LaYLu2O6 [R32] by PBE → mean electron mass 0.53 m_e
TiSi<sub>2</sub>O<sub>6</sub> [C2], uniaxially strained by +2% along [010], zero transverse strain by r2SCAN (remark: doubtful) → mean electron mass 5.59 m_e